Calculated properties

formula; space group; case; measured; theory; remark; electron affinity (EA) [eV]
In₂GaAs₃; P3m1; (11-20) surface plane, 4.2 Å film; -; r²SCAN; -; 3.5
ferroelectric NaNO₂; -; (100) surface plane, 3.5 Å film; -; PBEsol; -; 3.0
zinc-blende GaN; F-43m; (110) surface, 9.5 Å film; GaN (P63mc): electron affinity = 4.1 eV (n-type); PBE; -; 4.0
NaAuTe; P6₃/mmc; (11-20) surface plane, 4.7 Å film; -; MS2; -; 3.1
ZnGa₂P₂I₂; -; freestanding sheet; -; HSEsol; doubtful; 3.5
Na5LiC6; Imm2; (010) surface, 12.1 Å film; -; PBEsol; -; 1.4
Al₂TeSe; R3m; freestanding sheet, 1 layer; -; PBEsol+D3(BJ); doubtful; 3.9
SnSiO₄; Cmmm; (010) surface plane, 6.4 Å film; -; LAK; -; 5.4
Li4NH; I41/a; (110) surface, 8.5 Å film; -; LAK; -; 1.5
BeZn2S2Te; Imm2; (010) surface, 5.9 Å film; -; PBE; -; 4.0
InGaSSe; P3m1; freestanding sheet, 1 layer; -; PBE+D3; doubtful; 4.6
SnGeS₂; Pmc2₁; freestanding sheet, 2 layers; -; PBE0@PBE; doubtful; 3.4
BiSbSeTe₂; R3m; freestanding sheet, 3 layers; -; HSE06; doubtful; 5.5
Al₃P₂As; P3m1; (11-20) surface plane, 5.9 Å film; -; LDA; -; 5.4
CdZnSe₂; R3m; (11-20) surface plane, 8.3 Å film; -; PBEsol; -; 4.1
Mg₂ZnO₃; Immm; (001) surface plane, 4.5 Å film; -; LDA; -; 3.9
sapphire (Al₂O₃); -; (0001) surface plane, 8.7 Å film; Al2O3 (amorphous): electron affinity = 3 eV; PBE; -; 1.8
SiO₂; C222₁; (110) surface plane, 12.9 Å film; SiO2 (amorphous): electron affinity = 0.9 eV (298 K); PBE+D3(BJ); -; 4.4
wurtzite AlN; P63mc; (10-10) surface, 13.5 Å film; AlN (wurtzite, P63mc): electron affinity = 1.9 eV (298 K); PBE+D3; -; 2.8
Y2ScGaN4; R3m; (11-20) surface, 6.6 Å film; -; r²SCAN; -; 1.8
cubic SrF2; Fm-3m; (111) surface, 6.6 Å film; -; r²SCAN; -; 0.9
rock salt YN; -; (001) surface plane, 17.2 Å film; -; PW91; -; 3.0
beta-Si₃N₄; -; (0001) surface plane, 4.4 Å film; Si3N4 (amorphous): electron affinity = 2.1 eV; HSEsol; -; 4.3
GeSb₂Se₂Te₂; R3m; freestanding sheet, 1 layer; -; HSEsol; doubtful; 4.8